Calculated properties

Within GGA-PBE, monoclinic Ca4O12SSe3 in Pm is found to have a CaSeO3–CaSO3 mixing energy (Pnma endmembers as reference) of 4.039 meV/atom.

Within r2SCAN meta-GGA, orthorhombic Ca2O6SSe in Pmn21 (remark: doubtful: it includes the strain energy of another functional's geometry) is found to have a CaSeO3–CaSO3 mixing energy (Pnma endmembers as reference) of 6.273 meV/atom.